Task: estimate the r²SCAN result for Co at the Σ11 (113)[1-10] symmetric tilt grain boundary in fcc Cu (most stable site, one solute atom per 0.85 nm²).
Answer: smallest Co-Cu spacing around the Co solute 2.49 angstrom, Bader charge of the Co solute 0.18 e, on-site moment of the Co solute by Hirshfeld population analysis 1.85 μB and V<sub>Vor</sub>(Co solute) 11.5 Å^3